Computed values

We ran r2SCAN meta-GGA on the 4f core orbital of platinum in Pt2Ge3 [Pnma] (reference: platinum, in space group 225) and found that its binding energy E_B (E_F = 0) is 72.28 eV, its binding energy shift ΔE_B is 1.21 eV, its initial-state component of the XPS chemical shift is 0.48 eV and its screening contribution to ΔE_B is 0.73 eV.
We ran r2SCAN meta-GGA on the 2p core orbital of scandium in ScRh3C [Pm-3m] (reference: scandium, in space group 194) and found that its binding energy E_B (E_F = 0) is 399.72 eV, its binding energy shift ΔE_B is 1.42 eV, its initial-state component of the XPS chemical shift is 0.67 eV and its screening contribution to ΔE_B is 0.75 eV.